Computed values

RPBE ΔSCF on r²SCAN+rVV10 geometries predicts that a surface Mo atom (bonded to 10 Mo, and to Mo and Cl of the adsorbate; level with the adsorbate-free surface's top heavy atom) beside intact adsorbed MoO2Cl2 on clean (110) surface of molybdenum (coverage 0.89 × 10¹⁴ cm⁻²) (remark: its lab check passed, but had no case like this; partly dissociated, with a bond stretched by over 18%; at best metastable, as a reacted form is lower) has a Mo 3d5/2 binding energy (referenced to the Fermi level, calibrated to one measured line) of 227.57 eV and a Mo 3d5/2 binding energy shift relative to the substrate peak of -0.32 eV.